Computed values

Q: What does LDA give for TiO2 in the rutile structure ((100) film clamped to the lattice of IrO2, space group Pnn2, the ideal rutile cell's axes) (remark: the same calculation in PBEsol on the r2SCAN+rVV10 structure missed its lab check)?
A: The optical dielectric constant along the a axis is 7.45, the optical dielectric constant along the b axis is 7.35 and the optical permittivity ε∞ along c is 7.41.

Task: estimate the ωB97M-V//ωB97X-D3(BJ) result for the gas-phase dissociative ionization e⁻ + SiCl2(PMe3) → SiCl2⁺ + PMe3 + 2 e⁻ (remark: not checked against measurements).
Answer: thermodynamic threshold (T = 0 K) 10.65 eV

Task: estimate the dielectric-dependent range-separated hybrid r2SCAN result for Ti on W's site beside O on Se's site in free-standing monolayer 2H-WSe2.
Answer: stable defect charge q (EF = midgap) -1 e, highest stable charge state 1 e and most negative thermodynamically stable charge -2 e

Q: What does HSE06 give for H interstitial defect in amorphous In2O3 (180-atom cell, configuration 1, Fermi energy at the conduction band edge, ½H2 reference) (remark: a learned potential made the glass; not checked against measurements)?
A: The formation energy of the energetically most favourable site, charge +1 is -1.60 eV and the defect formation energy at the lowest-energy site (q = -1, only the hydride counted for q = -1) is 1.36 eV.

Q: What does rev-vdW-DF2 give for the *BHN(C(CH3)(NCH(CH3)2))(CH(CH3)2) → *iPr-amd + *BH step on cobalt (0001) (iPr-amd: N,N'-diisopropylacetamidinate)?
A: The r(B···N) of the scissile bond in the transition structure is 2.11 angstrom, the absolute value of the transition-state imaginary frequency, frozen slab is 177 cm^-1, the q_Bader(ads) at the TS is -0.44 e and the zero-point energy correction to the forward activation energy is -0.05 eV.

Task: estimate the RPBE//r2SCAN+rVV10 result for the reaction 1/2 F2(g) → F(surface) on GaN(10-10) surface carrying 18.3 adsorbed fluorine atoms per nm², with no adsorbates beforehand (surface unit cell of 0.99 nm²) (remark: not checked against measurements; a rebuilt layer, which a real surface needn't reach).
Answer: mean ΔE_rxn from zero up to this coverage -2.84 eV and coverage-averaged reaction energy, 12.2 nm⁻² → this coverage -2.59 eV

Q: What does optB88-vdW on rev-vdW-DF2 geometries give for an ordered monolayer of the alkyne C14H26 (R-C≡CH → RCC* + ½ H2, R = dodecyl) on W(110) (clean surface) (3.54 × 10¹⁴ molecules/cm², 1 per cell) (remark: not checked against measurements)?
A: The ΔE_rxn per molecule (vs uncoated surface + gas, negative if favourable) is -4.97 eV.

Q: What does r2SCAN+rVV10 give for Sc-substituted wurtzite AlN (16.7% cation-site substitution) ((0001) film, in-plane biaxial strain +2%, a single quasi-random Al40Sc8N48 configuration)?
A: The mean qB(Al) is 2.49 e, the mean qB(Sc) is 1.90 e and the mean qB(N) is -2.40 e.

Q: What does transition-state theory on HSE06-D3(BJ)//r2SCAN+rVV10 give for the reaction O-H* + MoO2Cl2 → O-MoO2Cl* + HCl on a-HfO2 with a surface OH coverage of 6.7 per nm² (lateral cell area 1.19 nm², under 10 Pa of gas) (remark: r2SCAN+rVV10 missed its lab check on sticking probabilities; a lower path may exist; one patch of a glass that a learned potential made; with estimated vibrations)?
A: The Arrhenius parameter Ea for the rate constant from the adsorbed state at 250 °C is 0.65 eV, the decadic logarithm of the rate coefficient in s⁻¹ for reaction out of the adsorbed state at 250 °C is 7.1, the log10 kr (reverse reaction, kr in s⁻¹) at 250 °C is 11.8 and the log10 of the reaction probability at 250 °C is 0.0.

Task: estimate the r2SCAN result for hydrogen interstitial defect in amorphous In-Sn-Zn oxide of metal composition In:Sn:Zn = 3:1:2 (charge -1, H coordinated by 2 In (1.78 Å, 2.30 Å), nearest-neighbour O of H at 2.53 Å) (remark: a learned potential made the glass; this method's wavenumbers just missed their lab check).
Answer: wavenumber of the stiffest harmonic H mode 1596 cm^-1 and QB(H) -0.42 e

Q: What does r2SCAN give for an O atom (bonded to 3 In; 3.56 Å from the defect) at an O vacancy (charge +2; the missing O was bonded to 1 In, 1 Ga and 2 Zn; nearest metals In at 2.3 Å, Zn at 2.4 Å, Zn at 2.5 Å, Ga at 2.8 Å and Zn at 3.4 Å) in amorphous InGaZnO4 of low density (5.24 g/cm³) (remark: not checked against measurements; a learned potential made the glass; without the cell's charged background, about 0.2 eV higher per unit of positive charge; with the core hole its sign may differ)?
A: The ΔEB(O 1s, initial state) with respect to the pristine-film O average is 0.39 eV and the initial-state oxygen 1s core-electron binding energy minus that of the same atom without the defect is 0.16 eV.

Q: What does scalar-relativistic MP2 give for an isolated pair of neutral Be and Ba atoms (lowest electronic state found, relative to the separate atoms) (remark: not checked against measurements; less sure, as one determinant describes the pair poorly)?
A: The interaction energy at a separation of 0.5 Å is 519.1 eV, the interaction energy at a separation of 1.3 Å is 20.74 eV, the interaction energy at a separation of 1.4 Å is 14.77 eV, the interaction energy at a separation of 1.5 Å is 10.73 eV, the interaction energy at a separation of 1.6 Å is 7.996 eV and the interaction energy at a separation of 1.8 Å is 4.826 eV.

Q: What does r2SCAN+rVV10 give for the reaction aniline → C6H6N* + H* (by C-H scission, on the surface's metal atoms) on O-precovered Mo(110) (θ = 0.5 ML, threefold hollows, 2×1 structure) (1.12 nm² surface unit cell) (remark: not checked against measurements)?
A: The E(adsorbed products) − E(separated reactants), with the surface annealed is -1.18 eV.

Task: estimate the transition-state theory on r2SCAN+rVV10 result for an isolated Zn atom on H–Si(111) with one H bonded to every outermost Si atom (remark: this method missed its lab check on barriers; the prefactor is assumed, and may be tenfold off; only a scale, as the barrier is under 3 kT).
Answer: hop frequency per pathway in the easiest direction at 25 °C 3.7e+12 s⁻¹, hop frequency per pathway in the easiest direction at 100 °C 5.2e+12 s⁻¹, hop frequency per pathway in the easiest direction at 250 °C 8.2e+12 s⁻¹ and hop frequency per pathway in the easiest direction at 400 °C 1.1e+13 s⁻¹

Q: What does r2SCAN+rVV10 give for Hf0.5Zr0.5O2:Ca (6.25 cat%) in the monoclinic P21/c phase with compensating V_O on 3.12% of sites (0 GPa, Hf15Zr15Ca2O62 quasirandom supercell, single configuration) (remark: not checked against measurements)?
A: The BH is 181 GPa and the isotropic aggregate shear modulus, (GV + GR)/2 is 91 GPa.

Task: estimate the LDA result for perovskite-phase BaTiO3 with 2 yttrium substituted for titanium and 1 oxygen vacancy for every 8 formula units (lowest-energy configuration found, zero stress, space group P1, pseudocubic axes with a ≤ b ≤ c) (remark: the same calculation in r2SCAN+rVV10 missed its lab check).
Answer: frequency of the a-polarised soft phonon 158 cm^-1, b-axis soft-mode frequency 272 cm^-1, ω_soft (E ∥ c) 186 cm^-1, proportion of the ionic dielectric response along a arising from the soft phonon 0.07, ratio of the soft-mode dielectric strength to the ionic permittivity along b 0.09 and fraction of the c-axis ionic permittivity due to the soft mode 0.10

Task: estimate the r2SCAN-D4//ωB97X-D3(BJ) result for gaseous Mo(dmae) (name: (2-dimethylaminoethoxo)molybdenum) (remark: not checked against measurements; a ground state's spin is unsure).
Answer: adiabatic electron affinity (rearranged anion) 0.22 eV and vertical detachment energy of the rearranged anion 0.60 eV

Task: estimate the rev-vdW-DF2//r2SCAN+rVV10 result for the reaction O-H* + Ru(cymene)(chd) → O-Ru(chd)(cymene·H)* (Ru(cymene)(chd) = (1,3-cyclohexadiene)(p-cymene)ruthenium) at a full inhibitor layer of acetic acid (bound by AcOH + OH* → C2H3O2* + H2O; 0.7 per nm²) on methylated a-SiO2 slab modeling SiOCH, bearing 2.8 Si-CH3 groups and 1.4 OH groups per nm² (1.45 nm² surface unit cell) (remark: not checked against measurements; one patch of a glass that a learned potential made; the slab may have a lower form).
Answer: reaction energy from the separated reactants to the adsorbed products 0.73 eV

Task: estimate the BEEF-vdW on rescaled rev-vdW-DF2 geometries result for Cu in place of one Co atom 4.1 Å below the Al/Co-terminated CoAl(110) surface (remark: the same calculation in rev-vdW-DF2 missed its lab check on pure metals).
Answer: formation energy of substitutional Cu on the Co site, referenced to solid Cu and ferromagnetic solid Co 1.02 eV

Q: What does optB88-vdW//rev-vdW-DF2 give for Sc(CH3CH(CH2)CH3)Cp2 adsorbed on Al/Sc-terminated Al3Sc(111) (remark: the same calculation in rev-vdW-DF2 missed its lab check; a pose with a barely broken bond is lower; some starts fell apart, so it may be short-lived)?
A: The energy of formation from Sc(s), CH4(g) and H2(g) is 10.44 eV.

Task: estimate the r2SCAN result for the CTB on (10-12) in hexagonal Y in No. 194 (remark: rough).
Answer: normal displacement across the fault (positive for expansion) -0.08 angstrom

Task: estimate the B2GP-PLYP-D3(BJ)//ωB97X-D3(BJ) result for gaseous SbI2 (name: antimony diiodide) (remark: not checked against measurements).
Answer: vertical ionization potential 7.66 eV and ionization energy (adiabatic) 7.72 eV

Task: estimate the harmonic transition-state theory on rev-vdW-DF2 result for the surface step BHOC(CH3)(CHC(CH3)(O))* → BOC(CH3)(CHC(CH3)(O))* + H* on the Rh(111) surface (remark: this method missed its lab check on barriers).
Answer: lg(k_rev/s⁻¹) at 300 °C, site-normalised, unit coverages 10.6

Task: estimate the r2SCAN on PBEsol geometries result for rhodium replacing copper at the pure edge (1/2)⟨110⟩ dislocation in cubic Cu in No. 225 (b = 1/2⟨110⟩, ξ ∥ ⟨112⟩, (111) glide plane, defect repeated periodically every 8.7 Å along the line) (remark: this method missed its lab check).
Answer: segregation energy to the dislocation, sign chosen so that positive means attraction 0.09 eV